{"compound": "Ni14PdCu", "space_group": "Amm2", "method": "r2SCAN with spin–orbit coupling", "Pd orbital moment for magnetization along the b axis [Bohr magnetons]": 0.018, "orbital moment μL of Pd for spins parallel to the a axis [Bohr magnetons]": 0.015}
{"compound": "gamma-CuBr", "space_group": "F-43m", "system": "on the r2SCAN structure", "measured": "band gap = 3.08 eV (direct)", "method": "G0W0@r2SCAN", "calculated smallest direct band-gap energy Eg,dir [eV]": 2.45}
{"compound": "cubic BaF2", "space_group": "Fm-3m", "system": "Na on Ba's site, in the growth that favours it most", "method": "r2SCAN with HSE06 band edges", "remark": "further charges may be stable", "formation energy with the Fermi level at midgap [eV]": -0.60}
{"compound": "AuBaLaSe₃", "space_group": "No. 63", "system": "197Au Mössbauer parameters", "method": "r2SCAN+rVV10", "Au quadrupole splitting [mm/s]": -1.10, "electric field gradient Vzz at Au [×10²¹ V/m²]": -9.49, "ηQ(Au)": 0.78}
{"compound": "AuHfNbZr", "space_group": "No. 99", "method": "r²SCAN", "electric field gradient Vzz at Au [×10²¹ V/m²]": -27.7, "ηQ(Au)": 0.00, "magnitude of e²qQ/h at the Au site [MHz]": 366, "highest ν_NQR(Au) [MHz]": 183}
{"compound": "Cd4Te3Se", "space_group": "Pmm2", "method": "r2SCAN+rVV10", "rms displacement u_rms of Cd along [100] at T = 298 K [Å]": 0.158, "root mean square displacement (RMSD) of Cd along the crystallographic b axis at 298 K [Å]": 0.156, "rms thermal displacement of Cd atoms parallel to c at 298 K [Å]": 0.165, "rms displacement u_rms of Te along [100] at T = 298 K [Å]": 0.139, "root mean square displacement (RMSD) of Te along the crystallographic b axis at 298 K [Å]": 0.134, "rms thermal displacement of Te atoms parallel to c at 298 K [Å]": 0.144}
{"compound": "C", "space_group": "No. 227", "system": "arsenic–arsenic complex (As_C–As_C)", "method": "r²SCAN", "lowest energy found at a separation of 2.52 Å relative to the nearest-neighbor pair (charge state +2) [eV]": -2.19, "lowest energy found at a separation of 2.95 Å relative to the nearest-neighbor pair (charge state +2) [eV]": -2.56, "lowest energy found at a separation of 3.56 Å relative to the nearest-neighbor pair (charge state +2) [eV]": -2.47}
{"compound": "ordered Mg₀.₂₅Cd₀.₇₅Te", "space_group": "No. 38", "system": "native cadmium interstitial (Cdᵢ), in the growth limit that most favours this defect", "method": "r2SCAN+rVV10 with HSE06 band edges", "remark": "further charges may be stable", "formation energy with the Fermi level at midgap [eV]": 0.94}
{"compound": "CSi", "space_group": "No. 186", "system": "p-type carriers", "method": "r2SCAN with spin–orbit coupling", "thermopower S with 1e+18 carriers/cm³ at 600 K [μV K⁻¹]": 690, "thermopower S with 1e+19 carriers/cm³ at 600 K [μV K⁻¹]": 492, "thermopower S with 1e+20 carriers/cm³ at 600 K [μV K⁻¹]": 296}
{"compound": "Br₁₄Co₃Cs₆", "space_group": "No. 1", "method": "r2SCAN+U+rVV10", "volume magnetization μ0M [T]": 0.094, "spin polarization ratio at the Fermi level [%]": 90}
{"compound": "AuPtZr₄", "space_group": "No. 124", "method": "r²SCAN", "electric field gradient Vzz at Pt [×10²¹ V/m²]": -8.68, "ηQ(Pt)": 0.00}
{"compound": "Ca2AuIn7", "space_group": "P-4m2", "method": "r²SCAN", "electric field gradient Vzz at Au [×10²¹ V/m²]": -12.3, "ηQ(Au)": 0.00}
{"compound": "Fe₃IrLa₄Si₄", "space_group": "No. 115", "system": "193Ir Mössbauer parameters", "method": "r²SCAN", "Ir quadrupole splitting [mm/s]": 0.32, "electric field gradient Vzz at Ir [×10²¹ V/m²]": 1.92, "ηQ(Ir)": 0.77}
{"compound": "CaHf4(PO4)6", "space_group": "R-3", "system": "at 300 K", "method": "r²SCAN", "κL along c in a single 100 nm grain [W m⁻¹ K⁻¹]": 1.0}
{"compound": "Al₂CaO₆Si", "space_group": "No. 9", "system": "neutral silicon vacancy (V_Si), Si-rich limit", "method": "r²SCAN", "E_form [eV]": 12.6}
{"compound": "film of CuAu (101) on ε-TaN-type TaN (101̄1)", "method": "r2SCAN+rVV10", "angle of contact [°]": 39}
{"compound": "Pd3CuAu", "space_group": "C2/c", "method": "r²SCAN", "magnitude of e²qQ/h at the Au site [MHz]": 69.5, "highest ν_NQR(Au) [MHz]": 35.4}
{"compound": "PdGeS3", "space_group": "C2/m", "system": "holes", "method": "HSE06 with spin–orbit coupling", "thermopower S with 1e+18 carriers/cm³ at 600 K [μV K⁻¹]": 624, "thermopower S with 1e+19 carriers/cm³ at 600 K [μV K⁻¹]": 427, "thermopower S with 1e+20 carriers/cm³ at 600 K [μV K⁻¹]": 237, "thermopower S with 1e+21 carriers/cm³ at 600 K [μV K⁻¹]": 108}
{"compound": "Ca₅F₂N₄Ta", "space_group": "No. 38", "method": "r²SCAN", "DOS effective mass md* of the conduction band [m_e]": 1.0, "300 K effective density of conduction-band states NC [per cm³]": 2.6e+19, "gap to the next-higher conduction band in the same spin channel [eV]": 0.48, "mh* [m_e]": 2.1, "DOS effective mass m*_DOS (holes) [m_e]": 2.0, "valence-band effective DOS at room temperature [per cm³]": 7.1e+19}
{"compound": "AuMn₂Ti₃", "space_group": "No. 123", "method": "r²SCAN", "mean spins by Hirshfeld partitioning (Mn) [μB]": 2.52}
{"compound": "B₆C", "space_group": "No. 166", "method": "HSE06 with spin–orbit coupling", "Seebeck tensor component Saa at room temperature without doping [μV K⁻¹]": -133, "Seebeck tensor component Saa at 600 K without doping [μV K⁻¹]": -75, "Seebeck tensor component Saa at 900 K without doping [μV K⁻¹]": -62, "thermoelectric power of the undoped crystal parallel to the c axis at room temperature [μV K⁻¹]": 387, "thermoelectric power of the undoped crystal parallel to the c axis at 600 K [μV K⁻¹]": 292, "thermoelectric power of the undoped crystal parallel to the c axis at 900 K [μV K⁻¹]": 234}
{"compound": "CaGa₉Mn₂", "space_group": "No. 191", "method": "r2SCAN with spin–orbit coupling", "orbital moment μL of Mn for spins parallel to the c axis [Bohr magnetons]": 0.014, "orbital moment μL of Mn for spins parallel to the a axis [Bohr magnetons]": 0.016}
{"compound": "VFe6Co", "space_group": "P4/mmm", "method": "r2SCAN with spin–orbit coupling", "magnetic anisotropy constant K [MJ/m³]": 0.057, "magnetic anisotropy energy (MAE) [meV per magnetic atom]": 0.0042, "anisotropy field [T]": 0.077, "magnetic hardness parameter κ": 0.14, "theoretical maximum energy product [kJ/m³]": 109}
{"compound": "LaMg₁₅", "space_group": "No. 187", "method": "r²SCAN", "universal anisotropy": 4.3}
{"compound": "C12H16Br2N2Na2O7S2", "space_group": "C2", "system": "electrons", "method": "HSE06 with spin–orbit coupling", "remark": "The electrons are so heavy that they may hop rather than move in bands, which the calculation assumes", "maximum S²σ/τ at 600 K [×10¹⁰ W/(m K² s)]": 9.7, "maximum S²σ/τ at 900 K [×10¹⁰ W/(m K² s)]": 9.1}
{"compound": "BaF₂O₇Si₂Y₂", "space_group": "No. 2", "system": "nitrogen dopant on an oxygen site (N_O), 2i site at (0.32, 0.07, 0.35), under the growth conditions most favorable for the defect", "method": "r2SCAN with HSE06 band edges", "formation energy with the Fermi level at midgap [eV]": 0.92}
{"compound": "GaPt₃Si₄Y₂", "space_group": "No. 115", "method": "r²SCAN", "single-crystal elastic constant C44 [GPa]": 31.6}
{"compound": "Br₃Cs₈I₄", "space_group": "No. 12", "method": "r2SCAN+rVV10", "average volume per atom [Å3/atom]": 56}
{"compound": "film of orthorhombic TaB (010) on cubic LaS (100)", "method": "r2SCAN+rVV10", "ideal work of separation (W_sep) [J/m²]": 1.66, "shortest nearest-neighbor distance across the interface [Å]": 2.64, "work function difference (film minus the substrate) [eV]": 2.97}
{"compound": "stannite Cu2CdSiTe4", "space_group": "I-42m", "method": "GW (G0W0@r2SCAN)", "calculated smallest direct band-gap energy Eg,dir [eV]": 1.35, "calculated SOC-corrected band gap [eV]": 1.18, "calculated SOC-corrected minimum direct gap [eV]": 1.18}
{"compound": "MoNi₄Pt₃", "space_group": "No. 71", "method": "r²SCAN", "ηQ(Mo)": 0.89}
{"compound": "Fe₃SiY₂", "space_group": "No. 194", "method": "r2SCAN with spin–orbit coupling", "magnetic anisotropy constant K [MJ/m³]": 0.67, "magnetic anisotropy energy (MAE) [meV per magnetic atom]": 0.14}